First-principles data

Crystal  Case  Functional  Remark  Quadrupole coupling constant C_Q of ¹¹⁵In [MHz]
amorphous InGaZnO4 (cooled at 3 K/ps)  In atom (bonded to 6 O at 2.07 to 2.25 Å), defect-free, quenched sample 2  HSE06 on r²SCAN geometries  such values missed their lab check, which had only other elements; a learned potential made the glass  -146